## rocksalt ZnO, (001) slab, 12.8 Å slab
GGA-PBEsol results
ionization potential: 5.18 eV
experiment: ZnO (P63mc): ionisation energy = 7.92 eV

## rock-salt LiCl (Fm-3m), (110) surface, 7.2 Å film
r²SCAN results
E_surf: 0.37 J/m²

## Fe1 Ru1 (Pm-3m), (110) slab, 6.3 Å slab
GGA-PBE results
E_surf: 2.33 J/m²

## alpha-WSi2, substitutional vanadium impurity at the tungsten site, -2.4% (001) epitaxial strain, dopant fraction 1/9
RPBE results
remark: doubtful: it includes the strain energy of another functional's geometry
energy of substitution: -0.56 eV

## ordered SnS0.25Se1.75 (Pm)
r²SCAN+D3(BJ)-ATM results
E_f: -0.45 eV atom⁻¹

## As4 Ni1 Pt1 (P2_1/c)
PW91 results
E_f: -0.37 eV atom⁻¹

## KInS2 (I-42d), (110) surface, 5.1 Å film
GGA-PBEsol results
EA: 2.35 eV

## PtNiAl2 (Pmn21)
SevenNet-l3i5 (machine-learned potential) results
E_f: -0.83 eV atom⁻¹